Compound & Symmetry & System & Method & Remark & Result & experimental value \\
\hline
YScGa(100) & P4/nmm & 6.4 Å slab & PET-MAD-S 1.6 (machine-learned potential) & - & surface energy per unit area 1.34 J/m2 & - \\
Po$_{2}$Bi$_{2}$S & R$\bar{3}$m & 2D sheet, layer number N = 1 & HSE06+D3 & - & computed electronic band gap 1.07 eV & - \\
beta-GaSe & P63/mmc & Fe substituting for Ga, 1 in 16 & HSE06+D3(BJ) & doubtful: it includes the strain energy of another functional's geometry & substitution energy 1.25 eV & - \\
ordered CaTe$_{0.75}$Se$_{0.25}$ & Pm$\bar{3}$m & neutral v$_\text{Te}$ defect, 32 atoms/cell & HSE06 & - & computed largest spacing between adjacent energy levels near the Fermi level 1.632 eV; computed gap between the highest occupied and lowest unoccupied levels 0.857 eV & - \\
ordered In$_{0.6}$Al$_{0.4}$P$_{0.4}$As$_{0.6}$ & Cm & - & HSE06 & - & average volume per atom 25.0 Å³/atom & - \\
Y6Ag4AlGa & C2/m & - & PET-OMAD-S (machine-learned potential) & - & bulk elastic modulus 68 GPa & - \\
TiAl$_{7}$ & Fm$\bar{3}$m & neutral Ti$_\text{Al}$ defect (next to 10 Al and 2 Ti), Ti-rich case, periodic cell with 32 atoms & MACE-MPA-0 (machine-learned potential) & - & formation energy E$_{f}$ -0.78 eV & - \\
Lu$_{3}$NbO$_{7}$ & Cmcm & - & AK13 & - & hole conductivity effective mass (directional harmonic mean) 2.954 m_e & - \\
Sc$_{5}$MoN$_{6}$(010) & C2/m & 4.7 Å slab & PBEsol & doubtful & work function φ 2.47 eV & - \\
Cu$_{2}$Te & Cmcm & - & vdW-DF3-opt1 & - & DOS near E$_{F}$ (about ±0.2 eV) 0.421 states/eV per atom & - \\
V$_{4}$AuAsN$_{2}$ & P$\bar{6}$m2 & - & PET-MAD-S 1.6 (machine-learned potential) & - & average volume per atom 12.0 Å³/atom & - \\
Y$_{3}$NiIn$_{2}$Ga$_{3}$ & P31m & Cd$_\text{Ga}$ defect, 1 in every 9 substituted & HSE06 & - & DOS near E$_{F}$ (about ±0.4 eV) 0.280 states/eV per atom & - \\
Co$_{2}$Pt(110) & I4/mmm & 3.7 Å slab & PBEsol+SOC & - & computed electronic band gap 0.00 eV & - \\
PtPdTe$_{3}$Se & - & 2D sheet & rVV10 & doubtful & work function φ 5.37 eV & - \\
ordered Mg$_{0.25}$Zn$_{0.75}$Se$_{0.25}$Te$_{0.75}$ & Pmm2 & - & PBEsol & - & CBM effective mass 0.11 m_e & - \\
Sc$_{4}$ZnS$_{2}$ & Cmcm & - & r2SCAN & - & lattice parameter along the a axis 3.662 Å; unit cell dimension b 11.93 Å; lattice parameter c 12.54 Å & - \\
MgHgS2 & Pmc21 & (110) surface, 10.6 Å film & PBEsol+D3(BJ) & doubtful: it includes the strain energy of another functional's geometry & surface energy per unit area 0.59 J/m2 & - \\
SrMgGaGe$_{2}$ & I$\bar{4}$m2 & neutral Mg$_\text{Ga}$ defect, 25 atoms/cell & HSE06 & - & DOS near E$_{F}$ (about ±0.4 eV) 0.309 states/eV per atom & - \\
MnPtPd$_{2}$ & P4/mmm & - & PBEsol & - & lattice parameter along the a axis 3.843 Å; lattice parameter c 3.873 Å & - \\
Ag$_{8}$Al$_{7}$Sn & C2/m & near configuration & PET-OMAD-S (machine-learned potential) & - & pair interaction energy (negative = attractive) -0.058 eV & - \\
alpha-MgCl$_{2}$ & - & 2D sheet, 2 layers thick & evGW0@PBEsol & doubtful & computed electronic band gap 9.23 eV & bulk MgCl2 (R-3m): band gap = 9.2 eV \\
ordered Cd$_{0.8}$Hg$_{0.2}$S$_{0.8}$Se$_{0.2}$(100) & Imm2 & 8.3 Å slab & HISS & - & computed lowest direct bandgap 2.497 eV & - \\
ordered Zn$_{0.4}$Cd$_{0.2}$Hg$_{0.4}$Se$_{0.4}$Te$_{0.6}$ & P1 & - & LDA & - & computed electronic band gap 0.25 eV & - \\
NiAu$_{2}$Zn$_{3}$ & P4/mmm & - & LDA & - & computed electronic band gap 0.00 eV & - \\